r²SCAN gives the (321) surface of Zn16S15F (I-43m) (remark: perhaps lowered by a distortion) a surface energy γ of 0.59 J/m2.
r²SCAN predicts that the (100) face of GeSi31 (#217) has a surface energy γ of 1.59 J/m2.